Calculated properties

Si3N4/Si(001) interface with a nearby nitrogen vacancy, 4.3 Å into the amorphous Si3N4 from interface 2, at a site bonded to 3 Si
functional: TASK
remark: one site in one model; shallow levels aren't counted
preferred charge state for a Fermi level at the Si valence-band edge: 1 e
stable charge state at the Si CBM: 0.00 e